* CsRb$_2$InBrCl$_3$ (Pm): PET-OMat-S (machine-learned potential) (remark: doubtful: the cell and its end members may not have kept one structure) mixing enthalpy with respect to P2/m CsRb$_2$InBr$_4$ and P2/m CsRb$_2$InCl$_4$ 4.931 meV/atom